interstitial O in amorphous Ga-Zn oxide (Ga:Zn = 1:1), at a site where it rests at charge 0 as a peroxide ion, with O bonded to Zn at 1.99 Å, Ga at 2.01 Å, and O bonded to Ga at 1.89 Å, Fermi level at the conduction band minimum, against ½O2 by r2SCAN meta-GGA (remark: a learned potential made the glass; not checked against measurements, and a related check on crystals missed; one site in one model) => defect formation energy, q = 0 0.86 eV
CH₃NCH₂CH₂N adsorbed on the Al/Ni-terminated NiAl(110) surface by RPBE//rev-vdW-DF2 (remark: the same calculation in rev-vdW-DF2 missed its lab check) => ΔEf (vs. CH₄(g), NH₃(g), H₂(g)) 4.59 eV
NH2 adsorbed on Si-terminated C54-TiSi2(111) by r2SCAN+rVV10//rev-vdW-DF2 (remark: the same calculation in rev-vdW-DF2 missed its lab check) => ΔEf [NH₃(g)/H₂(g) reference] -0.83 eV
interstitial Cl in amorphous In-Zn oxide (In:Zn = 1:5), at a site where it rests at charge -1 as a chloride ion, with Cl bonded to Zn at 2.29 Å, In at 2.73 Å, Fermi level at the conduction band minimum, against ½Cl2 by HSE06 hybrid DFT (remark: a learned potential made the glass; not checked against measurements; one site in one model; includes a lasting rearrangement of the glass) => defect formation energy, q = -1 -1.28 eV
atomic H on NH-precovered Ru(0001) (9.8 NH/nm²), 1.02 nm² cell by RPBE//rev-vdW-DF2 (remark: the same calculation in rev-vdW-DF2 missed its lab check on clean surfaces) => formation energy referenced to gas-phase H₂ 0.04 eV, ΔΔE_ads vs. clean surface (positive = weaker binding) 0.51 eV
oxygen interstitial defect in a-In-Zn-O, In/Zn = 1/1, at a site where it rests at charge 0 as a peroxide ion, with O bonded to In at 2.19 Å, In at 2.23 Å, In at 2.30 Å, and O bonded to Zn at 1.99 Å, In at 2.27 Å, Fermi level at the conduction band minimum, against ½O2 by DD-PBE0 (remark: a learned potential made the glass; not checked against measurements, and a related check on crystals missed; a single hole may be bound too weakly; one site in one model; includes a lasting rearrangement of the glass) => defect formation energy, q = -1 0.45 eV
CNH/γ-TiAl(110) (Al-terminated) by rev-vdW-DF2 (remark: this method missed its lab check) => ΔEf (vs. CH₄(g), NH₃(g), H₂(g)) 1.15 eV
ScHBr₂ adsorbed on the Al/Sc-terminated Al₃Sc(111) surface by optB88-vdW//rev-vdW-DF2 (remark: the same calculation in rev-vdW-DF2 missed its lab check) => formation energy (reference species: Sc(s), HBr(g), H₂(g)) -5.60 eV